We ran HLE16 on the (100) face of GaAl$_2$P$_2$Sb (space group I$\bar{4}$m2) (d$_{slab}$ = 4.0 Å) and found that its conduction band minimum below the vacuum level is 4.3 eV. We ran hybrid DFT (HSE06) on a (110)-oriented slab of copper gallium telluride (CuGaTe$_2$) (~8 Å thick) and found that its conduction band minimum below the vacuum level is 3.7 eV. When the (010) surface of Ga2SSe2 (space group Cm) (11.3 Å film) is calculated with HSE12s, the conduction band minimum below the vacuum level is 3.9 eV. When the (010) face of Cs$_2$PbSbH (space group P2$_1$/m) (d$_{slab}$ = 11.6 Å) is calculated with DFT (r2SCAN), the conduction band minimum below the vacuum level is 2.6 eV. We ran HSE12s+SOC on the (10-10) surface of CdZn2Se3 (space group P31m) (12.2 Å film) and found that its conduction band minimum below the vacuum level is 3.7 eV. When Sb on the Pt site in a sheet of MnPt$_3$O$_8$ (1-in-9 replacement) is calculated with r2SCAN+rVV10, the conduction band minimum below the vacuum level is 6.1 eV. We ran LAK on the (001) face of MgCuP (space group P4/nmm) (d$_{slab}$ = 18.3 Å) and found that its conduction band minimum below the vacuum level is 2.4 eV. We ran DFT (r2SCAN) on the (100) face of La$_2$PdO$_2$ (space group I4/mmm) (d$_{slab}$ = 7.9 Å) and found that its conduction band minimum below the vacuum level is 2.3 eV.